First-principles data

Calculations on the neutral S self-interstitial (S_i) in monoclinic AuLaS2 (Pc) (32-atom host supercell, chemical potentials taken from the elemental phases) with DFT-PBEsol yield a ΔEf of -0.08 eV.